Calculated properties

| Compound | Space group | Case | Functional | Result |
|---|---|---|---|---|
| ordered Sc₀.₁₂₅Al₀.₈₇₅N | Cm, no. 8 | barium substituting for scandium, alloy with an ordered atomic arrangement | r2SCAN | Bader charge of the Ba atom in charge state +2 1.39 e; Bader charge of the Ba atom in charge state +1 1.34 e; Bader charge of the Ba atom in charge state -1 1.24 e |
| ZnInGaO₄ | R3m, no. 160 | barium substituting for zinc | r2SCAN | Bader charge of the Ba atom in charge state 0 1.51 e |